Calculated properties

Formula; Symmetry; Functional; Result
C6H14N4; C2/c; r²SCAN+rVV10; "n-type DOS effective mass 7.6 m0; effective density of states in the conduction band at 300 K 5.3e+20 cm⁻³; ΔE to next CB 0.00 eV; hole eff. mass 4.3 m0; density of states effective mass of holes 3.7 m0; hole effective density of states (Nv) at 300 K 1.8e+20 cm⁻³"
MnRb2CsO4; I-42m; r²SCAN+U; "n-type DOS effective mass 9.5 m0; effective density of states in the conduction band at 300 K 7.4e+20 cm⁻³; separation between the lowest conduction band and the next one of the same spin 0.00 eV; hole eff. mass 14 m0; density of states effective mass of holes 16 m0; hole effective density of states (Nv) at 300 K 1.6e+21 cm⁻³"
SnCs2GeI6; Fm-3m; r²SCAN+rVV10; "n-type DOS effective mass 0.67 m0; effective density of states in the conduction band at 300 K 1.4e+19 cm⁻³; ΔE to next CB 0.00 eV; hole eff. mass 0.043 m0; density of states effective mass of holes 0.037 m0; hole effective density of states (Nv) at 300 K 1.8e+17 cm⁻³"
half-Heusler RhTiSb; F-43m; r²SCAN; "n-type DOS effective mass 1.5 m0; effective density of states in the conduction band at 300 K 4.8e+19 cm⁻³; ΔE to next CB 0.15 eV; hole eff. mass 0.94 m0; density of states effective mass of holes 3.1 m0; hole effective density of states (Nv) at 300 K 1.3e+20 cm⁻³"
BaAgCmSe3; Cmcm; r²SCAN+rVV10; "n-type DOS effective mass 0.80 m0; effective density of states in the conduction band at 300 K 1.8e+19 cm⁻³; separation between the lowest conduction band and the next one of the same spin 0.25 eV; hole eff. mass 0.85 m0; density of states effective mass of holes 0.94 m0; hole effective density of states (Nv) at 300 K 2.3e+19 cm⁻³"
InBi2YO6; P2_1/c; r²SCAN; "n-type DOS effective mass 1.2 m0; effective density of states in the conduction band at 300 K 3.3e+19 cm⁻³; ΔE to next CB 0.60 eV; hole eff. mass 3.4 m0; density of states effective mass of holes 6.6 m0; hole effective density of states (Nv) at 300 K 4.2e+20 cm⁻³"
FrLiPbO3; P21/m; r²SCAN; "n-type DOS effective mass 0.39 m0; effective density of states in the conduction band at 300 K 6.1e+18 cm⁻³; ΔE to next CB 1.43 eV; hole eff. mass 3.6 m0; density of states effective mass of holes 6.4 m0; hole effective density of states (Nv) at 300 K 4.1e+20 cm⁻³"
C6H6Br2; P3_221; r²SCAN+rVV10; "n-type DOS effective mass 10 m0; effective density of states in the conduction band at 300 K 8.5e+20 cm⁻³; ΔE to next CB 0.00 eV; hole eff. mass 7.4 m0; density of states effective mass of holes 11 m0; hole effective density of states (Nv) at 300 K 8.6e+20 cm⁻³"
Ag2HgSnTe3S; Cm; r²SCAN+rVV10; "n-type DOS effective mass 0.11 m0; effective density of states in the conduction band at 300 K 9e+17 cm⁻³; ΔE to next CB 1.39 eV; hole eff. mass 0.50 m0; density of states effective mass of holes 1.1 m0; hole effective density of states (Nv) at 300 K 3e+19 cm⁻³"
Tl2NaCsBr8; I-4; r²SCAN+rVV10; "n-type DOS effective mass 0.51 m0; effective density of states in the conduction band at 300 K 9e+18 cm⁻³; ΔE to next CB 0.79 eV; hole eff. mass 4.3 m0; density of states effective mass of holes 6.9 m0; hole effective density of states (Nv) at 300 K 4.6e+20 cm⁻³"
Zn2Ba2P2O; C2/m; r²SCAN; "n-type DOS effective mass 0.43 m0; effective density of states in the conduction band at 300 K 7.1e+18 cm⁻³; ΔE to next CB 1.11 eV; hole eff. mass 0.82 m0; density of states effective mass of holes 0.92 m0; hole effective density of states (Nv) at 300 K 2.2e+19 cm⁻³"
V3Sr5O13; P6_3/m; r²SCAN; "n-type DOS effective mass 10 m0; effective density of states in the conduction band at 300 K 8.3e+20 cm⁻³; separation between the lowest conduction band and the next one of the same spin 2.38 eV; hole eff. mass 13 m0; density of states effective mass of holes 16 m0; hole effective density of states (Nv) at 300 K 1.6e+21 cm⁻³"
V2NbSe4; C2/m; r²SCAN; "n-type DOS effective mass 3.0 m0; effective density of states in the conduction band at 300 K 1.3e+20 cm⁻³; separation between the lowest conduction band and the next one of the same spin 0.19 eV; hole eff. mass 1.1 m0; density of states effective mass of holes 2.0 m0; hole effective density of states (Nv) at 300 K 7.4e+19 cm⁻³"
Ba5O13P3; P6_3/m; r²SCAN; "n-type DOS effective mass 11 m0; effective density of states in the conduction band at 300 K 8.9e+20 cm⁻³; separation between the lowest conduction band and the next one of the same spin 4.26 eV; hole eff. mass 12 m0; density of states effective mass of holes 13 m0; hole effective density of states (Nv) at 300 K 1.1e+21 cm⁻³"
Na2SrCoO4; I-4; r²SCAN+U; "n-type DOS effective mass 12 m0; effective density of states in the conduction band at 300 K 9.8e+20 cm⁻³; separation between the lowest conduction band and the next one of the same spin 0.00 eV; hole eff. mass 19 m0; density of states effective mass of holes 16 m0; hole effective density of states (Nv) at 300 K 1.6e+21 cm⁻³"
C16H17BrClNO2; P-1; r²SCAN+rVV10; "n-type DOS effective mass 5.8 m0; effective density of states in the conduction band at 300 K 3.5e+20 cm⁻³; ΔE to next CB 0.00 eV; hole eff. mass 27 m0; density of states effective mass of holes 12 m0; hole effective density of states (Nv) at 300 K 1e+21 cm⁻³"
RbSeH·H2O; Cmc2_1; r²SCAN+rVV10; "n-type DOS effective mass 0.38 m0; effective density of states in the conduction band at 300 K 5.9e+18 cm⁻³; ΔE to next CB 1.66 eV; hole eff. mass 2.4 m0; density of states effective mass of holes 2.8 m0; hole effective density of states (Nv) at 300 K 1.2e+20 cm⁻³"
Ga2SrBa2O6; I4/mmm; r²SCAN; "n-type DOS effective mass 0.43 m0; effective density of states in the conduction band at 300 K 7e+18 cm⁻³; ΔE to next CB 1.35 eV; hole eff. mass 1.3 m0; density of states effective mass of holes 2.3 m0; hole effective density of states (Nv) at 300 K 8.5e+19 cm⁻³"
PuAc2K3S6; C2/m; r²SCAN+rVV10; "n-type DOS effective mass 11 m0; effective density of states in the conduction band at 300 K 9.1e+20 cm⁻³; separation between the lowest conduction band and the next one of the same spin 0.07 eV; absolute energy difference between the majority- and minority-spin conduction band edges 0.70 eV; density of states effective mass of holes 17 m0; hole effective density of states (Nv) at 300 K 1.7e+21 cm⁻³"
CrMnCoO4; P4_122; r²SCAN+U; "n-type DOS effective mass 0.51 m0; effective density of states in the conduction band at 300 K 9e+18 cm⁻³; separation between the lowest conduction band and the next one of the same spin 0.17 eV; absolute energy difference between the majority- and minority-spin conduction band edges 1.71 eV; hole eff. mass 5.6 m0; density of states effective mass of holes 6.9 m0"
YLa3Se6; R-3; r²SCAN+rVV10; "n-type DOS effective mass 6.4 m0; effective density of states in the conduction band at 300 K 4e+20 cm⁻³; ΔE to next CB 0.00 eV; hole eff. mass 1.6 m0; density of states effective mass of holes 2.4 m0; hole effective density of states (Nv) at 300 K 9.2e+19 cm⁻³"
AlSc2Li3S6; C2/m; r²SCAN; "n-type DOS effective mass 1.5 m0; effective density of states in the conduction band at 300 K 4.5e+19 cm⁻³; ΔE to next CB 0.39 eV; hole eff. mass 0.90 m0; density of states effective mass of holes 1.8 m0; hole effective density of states (Nv) at 300 K 6.1e+19 cm⁻³"
m-ZrLi2O3; -; r²SCAN; "n-type DOS effective mass 0.94 m0; effective density of states in the conduction band at 300 K 2.3e+19 cm⁻³; ΔE to next CB 1.10 eV; hole eff. mass 2.3 m0; density of states effective mass of holes 3.0 m0; hole effective density of states (Nv) at 300 K 1.3e+20 cm⁻³"
Sr5As4; Cmce; r²SCAN+rVV10; "n-type DOS effective mass 3.3 m0; effective density of states in the conduction band at 300 K 1.5e+20 cm⁻³; ΔE to next CB 0.00 eV; hole eff. mass 0.85 m0; density of states effective mass of holes 2.0 m0; hole effective density of states (Nv) at 300 K 6.9e+19 cm⁻³"
Sn2PtOsNb2; I-42d; r²SCAN; "n-type DOS effective mass 0.69 m0; effective density of states in the conduction band at 300 K 1.4e+19 cm⁻³; ΔE to next CB 0.00 eV; hole eff. mass 0.96 m0; density of states effective mass of holes 2.8 m0; hole effective density of states (Nv) at 300 K 1.2e+20 cm⁻³"
C3H5CdCl3N2; C2/c; r²SCAN+rVV10; "n-type DOS effective mass 4.5 m0; effective density of states in the conduction band at 300 K 2.4e+20 cm⁻³; ΔE to next CB 0.00 eV; hole eff. mass 2.3 m0; density of states effective mass of holes 5.3 m0; hole effective density of states (Nv) at 300 K 3.1e+20 cm⁻³"
Rb2TcH9; P-62m; r²SCAN; "n-type DOS effective mass 8.8 m0; effective density of states in the conduction band at 300 K 6.6e+20 cm⁻³; ΔE to next CB 0.01 eV; hole eff. mass 12 m0; density of states effective mass of holes 13 m0; hole effective density of states (Nv) at 300 K 1.1e+21 cm⁻³"
Pa(HPO3)2; P-3m1; r²SCAN+rVV10; "n-type DOS effective mass 8.9 m0; effective density of states in the conduction band at 300 K 6.6e+20 cm⁻³; separation between the lowest conduction band and the next one of the same spin 0.00 eV; absolute energy difference between the majority- and minority-spin conduction band edges 0.32 eV; density of states effective mass of holes 21 m0; hole effective density of states (Nv) at 300 K 2.4e+21 cm⁻³"
HgRbCs2H5; I4/mcm; r²SCAN; "n-type DOS effective mass 0.51 m0; effective density of states in the conduction band at 300 K 9.2e+18 cm⁻³; ΔE to next CB 0.19 eV; hole eff. mass 1.0 m0; density of states effective mass of holes 1.0 m0; hole effective density of states (Nv) at 300 K 2.6e+19 cm⁻³"
Rb2LiNpS4; P2/m; r²SCAN+rVV10; "n-type DOS effective mass 8.1 m0; effective density of states in the conduction band at 300 K 5.8e+20 cm⁻³; separation between the lowest conduction band and the next one of the same spin 0.01 eV; hole eff. mass 3.1 m0; density of states effective mass of holes 5.8 m0; hole effective density of states (Nv) at 300 K 3.5e+20 cm⁻³"
NpPtMgO6; P-31c; r²SCAN; "n-type DOS effective mass 10 m0; effective density of states in the conduction band at 300 K 8.2e+20 cm⁻³; separation between the lowest conduction band and the next one of the same spin 0.00 eV; absolute energy difference between the majority- and minority-spin conduction band edges 0.09 eV; hole eff. mass 28 m0; density of states effective mass of holes 22 m0"
ZnEuAsF; P4/nmm; r²SCAN; "n-type DOS effective mass 0.74 m0; effective density of states in the conduction band at 300 K 1.6e+19 cm⁻³; separation between the lowest conduction band and the next one of the same spin 0.45 eV; density of states effective mass of holes 42 m0; hole effective density of states (Nv) at 300 K 6.7e+21 cm⁻³; splitting between the top valence band and the next same-spin band 0.00 eV"